Simulation summary

Calculations on tetragonal AlRuCoSi (space group P4mm) with DFT (r2SCAN) (remark: the magnetic order is undecided) yield a net magnetization of 0.12 μB/atom.
With hybrid DFT (HSE06), we obtain for orthorhombic TiHgTeO6 (space group Pna21) a theoretical electronic band gap of 3.40 eV.
Calculations on triclinic Sn7AuSr8O24 (space group P-1) with r²SCANh yield a largest atom-resolved magnetic moment of 0.37 μB, a magnetization of 0.00 T and an E(lowest non-FM order) − E(FM) of -3 meV per magnetic atom.
Calculations on CsBaTa3Ru8In2Sn5 (space group Pmm2) with r²SCAN+rVV10 yield a D_calc of 8.89 g/cm³, an E_compound − E_competing phases of 67 meV/atom, a cohesion energy of 5.56 eV atom⁻¹ and a DOS at the Fermi level of 0.21 per eV per atom.